α-cristobalite SiO2(101) with 4.9 single silanols per nm², band of the antisymmetric Si-C stretch of CH3 bonded to Si (mixed with the rock of CH3 bonded to Si; one mode per cell) at the reacting site before the step O-SiMe3* + MgCp2 → O-Mg(C5H5)* + Si(C5H5)Me3 (earlier: SiMe3(NMe2) binds at O-H and loses NMe2 as HNMe2), 1.6 nm² cell by DFT (PBEsol) (remark: not checked against measurements; less sure, as it couples to atoms that were held; rough, from few k-points) -> infrared intensity per cell, sum of the two in-plane polarizations 5.9 km/mol